Computed values

B-site ordered inverse spinel nickel ferrite [P4_122] by r2SCAN => calculated density 5.44 g/cm^3, E_hull (compound itself excluded from the hull) -45 meV per atom, cohesive energy 5.21 eV per atom; vs measured: NiFe2O4 (Fd-3m): density 5.38 g/cm³ (theoretical (fully dense) density)
BaLuF5 [C2/c] by PBE => calculated density 6.39 g/cm^3, E_hull (compound itself excluded from the hull) 1 meV per atom, cohesive energy 5.68 eV per atom
lithium strontium iridium oxide (Li2SrIr2O7) [I4/mmm] by r2SCAN => calculated density 7.42 g/cm^3, E_hull (compound itself excluded from the hull) 118 meV per atom, cohesive energy 4.78 eV per atom, density of states at the Fermi energy 0.28 per eV per atom
iridium silicide (Ir7Si) [Fm-3m] by r2SCAN => calculated density 20.38 g/cm^3, E_hull (compound itself excluded from the hull) 109 meV per atom, cohesive energy 6.92 eV per atom, density of states at the Fermi energy 0.54 per eV per atom